Calculated properties

Within r2SCAN+rVV10, HgReO₄Cl [C2/m] is found to have a Cl 3p orbital occupancy per atom of 5.5 and an occupied Cl 3p band centre relative to the VBM of -1.15 eV.
Bi₄V₂O₁₁ (bismuth vanadium oxide) [C2] was studied in DFT-r2SCAN, where its O 2p orbital occupancy per atom equals 4.9 and its occupied O 2p band centre relative to the VBM equals -2.54 eV.
Within DFT-r2SCAN, La3Rh2Cu2Si4 [Immm] is found to have a La 5d orbital occupancy per atom of 2.1, a DOS-weighted average of E − EF over occupied La 5d states of -2.59 eV, a La 4f orbital occupancy per atom of 0.2, a DOS-weighted average of E − EF over occupied La 4f states of -1.72 eV, a Rh 4d orbital occupancy per atom of 8.4 and a DOS-weighted average of E − EF over occupied Rh 4d states of -2.51 eV.
Within DFT-r2SCAN, La3Au [Pnma] is found to have a La 5d orbital occupancy per atom of 2.2, a DOS-weighted average of E − EF over occupied La 5d states of -1.18 eV, a La 4f orbital occupancy per atom of 0.1, a DOS-weighted average of E − EF over occupied La 4f states of -1.26 eV, an Au 5d orbital occupancy per atom of 9.4 and a DOS-weighted average of E − EF over occupied Au 5d states of -5.15 eV.
Sr₃InAs₃ (strontium indium arsenide) [Cmce] was studied in r2SCAN+rVV10, where its In 5s orbital occupancy per atom equals 1.1, its occupied In 5s band centre relative to the VBM equals -6.25 eV, its In 5p orbital occupancy per atom equals 2.0, its As 4s orbital occupancy per atom equals 1.7, its occupied As 4s band centre relative to the VBM equals -9.73 eV and its As 4p orbital occupancy per atom equals 4.5.
Gd₂FeSbO₇ [Imma] was studied in r2SCAN+U, where its Gd 5d orbital occupancy per atom equals 1.1, its occupied Gd 5d band centre relative to the VBM equals -3.46 eV, its Gd 4f orbital occupancy per atom equals 7.1, its occupied Gd 4f band centre relative to the VBM equals -3.23 eV, its Fe 3d orbital occupancy per atom equals 5.6 and its occupied Fe 3d band centre relative to the VBM equals -5.76 eV.
Within DFT-r2SCAN, Sc3Rh2IrSn3 [P-62m] is found to have a Sc 3d orbital occupancy per atom of 1.8, a DOS-weighted average of E − EF over occupied Sc 3d states of -2.04 eV, a Rh 4d orbital occupancy per atom of 8.5, a DOS-weighted average of E − EF over occupied Rh 4d states of -2.30 eV, an Ir 5d orbital occupancy per atom of 8.2 and a DOS-weighted average of E − EF over occupied Ir 5d states of -2.85 eV.
Within r2SCAN+rVV10, Y₆MnSb₂ (yttrium manganese antimonide) [P-62m] is found to have a Sb 5p orbital occupancy per atom of 3.9 and a DOS-weighted average of E − EF over occupied Sb 5p states of -3.26 eV.